At the revTPSS level, Nb3MoRu2 (P4/mmm) (remark: doubtful: the k-mesh, or the interpolation on it, may be too coarse) shows a density of states within about 0.2 eV of the Fermi level of 0.757 states/eV per atom.
At the DFT (r2SCAN) level, hafnium germanide (Hf<sub>3</sub>Ge<sub>2</sub>) (No. 127) (under an applied pressure of 10 GPa) shows a density of states within about 0.2 eV of the Fermi level of 0.597 states/eV per atom.
At the DFT-LDA level, MnIr<sub>8</sub> intermetallic (No. 139) shows a density of states within about 0.2 eV of the Fermi level of 0.900 states/eV per atom, a spin polarisation near the Fermi level of 2.16 % and a largest spin moment on one atom of 2.221 μB.
At the DFT (r2SCAN) level, TiNbInC (P-3m1) shows a density of states within about 0.2 eV of the Fermi level of 0.318 states/eV per atom, a shear modulus (Hill average) of 107.2 GPa, a Young's modulus (Hill average) of 260.9 GPa, an elastic constant C11 of 308.3 GPa, an elastic constant C12 of 77.49 GPa and an elastic constant C13 of 84.23 GPa.